Computed values

Crystal	Symmetry	System	Theory	Remark	Result
Ta4N5	I4/m	antimony replacing tantalum, element-rich limits at μi = μi(pure element) or where a vacancy formation energy reaches zero, other compounds neglected	DFT-r2SCAN	not checked against measurements	solution energy of Sb under Ta-rich conditions, relative to bulk Sb 6.74 eV; solution energy of Sb under N-rich conditions, relative to bulk Sb 4.78 eV
MoOF4 on the (110) surface of molybdenum precovered with 7.1 CH3 species per nm²	-	lateral cell area: 1.12 nm²	r²SCAN+rVV10//rev-vdW-DF2	the same calculation in rev-vdW-DF2 missed its lab check on clean surfaces; the layer rearranges into a higher form than its reference, and a lower one may exist	surface binding energy of the adsorbate, Eb (negative if bound) -2.50 eV
C substituting for Si at the metastable form of the coincidence interface of Si-terminated NiSi2(111) with N-terminated TiN(111)	-	one solute atom per 0.88 nm², matched at 7:12 surface cells, rotated by 10.9°, TiN strained by -2.8% and -2.8%	DFT-PBEsol	the same calculation in r2SCAN missed its lab check; an idealized interface, with no sites tried inside the TiN; the clean interface may be only metastable; the conductor would break within itself first; the fracture surfaces are metastable	Rice-Wang embrittlement energy per solute atom, signed negative for embrittlers and positive for cohesion enhancers, solute ending up on the TiN fracture surface -2.39 eV
N3≡Ga• dangling bond near the SiO2/GaN polar-face interfaces	-	0.7 Å into the GaN from interface 1, the Ga face, (0001), of GaN against SiO2, total charge 0, reaction: among the atoms of Ga-H + H2O, a step that breaks Ga-H and O-H and forms Ga-O, Ga-H and H-H	r²SCAN+rVV10	one path at one site in one model; not checked against measurements	initial-state energy relative to the isolated neutral passivated site and gas-phase H2O -1.71 eV; ΔE of the final state (reference: passivated site alone at q = 0 and free H2O) -0.79 eV